First-principles data

OH-terminated amorphous SiO2 (4.1 OH nm⁻²), band of the O-H stretch of OH bonded to Si (2 modes per cell) at the reacting site before the step O-H* + SiMe3(OEt) → O-SiMe2(OEt)* + CH4, supercell cross-section 1.5 nm² by r²SCAN+rVV10 (remark: such values missed their lab check in r2SCAN+rVV10; one small patch, and a learned potential made the glass) → lower end of the band's harmonic frequency range 3831 cm-1, upper end of the band's harmonic frequency range 3861 cm-1, harmonic wavenumber for polarization perpendicular to the surface 3859 cm-1, infrared absorption wavenumber (harmonic approx., in-plane field) 3835 cm-1